{"compound": "Hf2CuSi4", "space_group": "Cmcm", "system": "r2SCAN-relaxed structure, c < a < b", "method": "PBEsol", "G/A (ballistic) across (111) [×10¹⁵ S/m²]": 0.350}
{"compound": "NiP", "space_group": "Pbca", "system": "r2SCAN structure, axes a < c < b", "method": "HSE06", "G/A (ballistic) across (111) [×10¹⁵ S/m²]": 0.231}
{"compound": "NaPd3Si2", "space_group": "Imm2", "system": "r2SCAN-relaxed structure, c < a < b", "method": "LAK", "G/A (ballistic) across (111) [×10¹⁵ S/m²]": 0.242}
{"compound": "HfI3", "space_group": "P6_3/mcm", "system": "r2SCAN-relaxed structure", "method": "LAK", "remark": "without dispersion, so weakly bound layers or chains may lie too far apart", "G/A (ballistic) across (0001) [×10¹⁵ S/m²]": 0.176, "G/A (ballistic) across (10-10) [×10¹⁵ S/m²]": 0.0399, "G/A (ballistic) across (11-20) [×10¹⁵ S/m²]": 0.0395, "G/A (ballistic) across (10-11) [×10¹⁵ S/m²]": 0.137}
{"compound": "D022 NbPd3", "space_group": "I4/mmm", "system": "r2SCAN-relaxed structure", "method": "HSE06", "G/A (ballistic) across (001) [×10¹⁵ S/m²]": 0.403, "G/A (ballistic) across (100) [×10¹⁵ S/m²]": 0.537, "G/A (ballistic) across (110) [×10¹⁵ S/m²]": 0.583, "G/A (ballistic) across (101) [×10¹⁵ S/m²]": 0.513, "G/A (ballistic) across (111) [×10¹⁵ S/m²]": 0.565}
{"compound": "Ta2Se8I", "space_group": "I422", "system": "r2SCAN-relaxed structure", "method": "PBEsol", "remark": "without dispersion, so weakly bound layers or chains may lie too far apart", "G/A (ballistic) across (001) [×10¹⁵ S/m²]": 0.114, "G/A (ballistic) across (100) [×10¹⁵ S/m²]": 0.0109, "G/A (ballistic) across (110) [×10¹⁵ S/m²]": 0.0118, "G/A (ballistic) across (101) [×10¹⁵ S/m²]": 0.0688, "G/A (ballistic) across (111) [×10¹⁵ S/m²]": 0.0538}
{"compound": "Pt5Ga3", "space_group": "Cmmm", "system": "r2SCAN-relaxed structure, c < a < b", "method": "HSE06", "remark": "the lattice has imaginary phonons at 295 K in one or more functionals", "G/A (ballistic) across (111) [×10¹⁵ S/m²]": 0.524}
{"compound": "LiBi", "space_group": "P4/mmm", "method": "r²SCAN", "remark": "not checked against measurements", "G/A (ballistic) across (001) [×10¹⁵ S/m²]": 0.422, "G/A (ballistic) across (100) [×10¹⁵ S/m²]": 0.768, "G/A (ballistic) across (110) [×10¹⁵ S/m²]": 0.866, "G/A (ballistic) across (101) [×10¹⁵ S/m²]": 0.707, "G/A (ballistic) across (111) [×10¹⁵ S/m²]": 0.832, "⟨G/A⟩ in the ballistic limit, averaged over all plane normals [×10¹⁵ S/m²]": 0.743}
{"compound": "ScNiP", "space_group": "Pnma", "system": "r2SCAN structure, axes b < a < c", "method": "HSE06", "remark": "its Fermi surface is small, so slight doping could change this greatly; this method found a gap on its coarse mesh, which may be false", "G/A (ballistic) across (001) [×10¹⁵ S/m²]": 0.0112, "G/A (ballistic) across (100) [×10¹⁵ S/m²]": 0.00925, "G/A (ballistic) across (010) [×10¹⁵ S/m²]": 0.0229, "G/A (ballistic) across (110) [×10¹⁵ S/m²]": 0.0204, "G/A (ballistic) across (101) [×10¹⁵ S/m²]": 0.0111, "G/A (ballistic) across (011) [×10¹⁵ S/m²]": 0.0211}
{"compound": "Ca2MgPt2", "space_group": "Immm", "system": "relaxed using the r2SCAN functional, a the shortest axis and c the longest", "method": "PBEsol", "G/A (ballistic) across (111) [×10¹⁵ S/m²]": 0.536}
{"compound": "Nb7Ru6B8", "space_group": "P6/m", "system": "r2SCAN structure", "method": "r2SCAN+SOC", "G/A (ballistic) across (0001) [×10¹⁵ S/m²]": 0.464, "G/A (ballistic) across (10-10) [×10¹⁵ S/m²]": 0.210, "G/A (ballistic) across (11-20) [×10¹⁵ S/m²]": 0.208, "G/A (ballistic) across (10-11) [×10¹⁵ S/m²]": 0.443}
{"compound": "Ti6Ge5", "space_group": "Ibam", "system": "r2SCAN structure, axes c < a < b", "method": "r2SCAN+SOC", "G/A (ballistic) across (001) [×10¹⁵ S/m²]": 0.440, "G/A (ballistic) across (100) [×10¹⁵ S/m²]": 0.294, "G/A (ballistic) across (010) [×10¹⁵ S/m²]": 0.208, "G/A (ballistic) across (110) [×10¹⁵ S/m²]": 0.285, "G/A (ballistic) across (101) [×10¹⁵ S/m²]": 0.410, "G/A (ballistic) across (011) [×10¹⁵ S/m²]": 0.429}
{"compound": "InMo6S8", "space_group": "R-3", "system": "r2SCAN-relaxed structure", "method": "PBEsol", "G/A (ballistic) across (0001) [×10¹⁵ S/m²]": 0.245, "G/A (ballistic) across (10-10) [×10¹⁵ S/m²]": 0.182, "G/A (ballistic) across (11-20) [×10¹⁵ S/m²]": 0.179, "G/A (ballistic) across (10-11) [×10¹⁵ S/m²]": 0.214}
{"compound": "L21 Ni2NbAl", "system": "r2SCAN-relaxed structure", "method": "PBEsol", "remark": "the lattice has imaginary phonons at 295 K in one or more functionals", "G/A (ballistic) across (001) [×10¹⁵ S/m²]": 0.563, "G/A (ballistic) across (110) [×10¹⁵ S/m²]": 0.591, "G/A (ballistic) across (111) [×10¹⁵ S/m²]": 0.614}
{"compound": "B2 YCd", "system": "r2SCAN-relaxed structure", "method": "PBEsol", "G/A (ballistic) across (001) [×10¹⁵ S/m²]": 0.568, "G/A (ballistic) across (110) [×10¹⁵ S/m²]": 0.615, "G/A (ballistic) across (111) [×10¹⁵ S/m²]": 0.604}
{"compound": "YRh2B2C", "space_group": "I4/mmm", "system": "r2SCAN-relaxed structure", "method": "r²SCAN", "G/A (ballistic) across (001) [×10¹⁵ S/m²]": 0.511, "G/A (ballistic) across (100) [×10¹⁵ S/m²]": 0.574, "G/A (ballistic) across (110) [×10¹⁵ S/m²]": 0.593, "G/A (ballistic) across (101) [×10¹⁵ S/m²]": 0.563, "G/A (ballistic) across (111) [×10¹⁵ S/m²]": 0.584}